Simulation summary

A surface Zr atom (bonded to 6 O and H; 2.0 Å below the adsorbate-free surface's top heavy atom) beside the adsorbed product of the step O-H* + SiH3(NiPr2) → O-SiH3* + HNiPr2 on hydroxylated monoclinic ZrO2(-111), with 2.3 terminal OH, 2.3 bridging OH and 2.3 H2O per nm² (coverage 0.75 per nm²) was studied in HSE06 ΔSCF on r2SCAN+rVV10 geometries (remark: its lab check passed, but had no case like this; its calibration, in a metal, may not carry over; the product may have lower forms; less sure for a transition metal in a compound), where its core-level Zr 3d5/2 binding energy (from the vacuum level of the adsorbate-free surface, calibrated to one measured line) equals 186.47 eV.